Calculated properties

Compound & System & Theory & Remark & Result \\
\hline
near-interfacial V_O in an amorphous SiO2/InGaZnO4 bilayer, both layers amorphous & a-InGaZnO4 side, 1.2 Å from interface 2, site with 3 In nearest neighbors & TASK & one site in one model; the glass itself may hold the carrier; not converged with the cell's size; an unsure charge correction; the same calculation in HSE06 missed its lab check & Fermi level above the amorphous InGaZnO4 VBM at which charge states 0 and -2 have equal formation energy 2.05 eV \\
oxygen-vacancy–sulfur complex near the interface of an amorphous Al2O3 film on amorphous InGaZnO4 & depth in a-InGaZnO4 = 6.4 Å, relative to interface 1 & HISS & one site in one model; a metastable level in HSE06; its depth differs with its charge; the same calculation in HSE06 missed its lab check & Fermi level above the amorphous InGaZnO4 VBM at which charge states +1 and 0 have equal formation energy 1.60 eV \\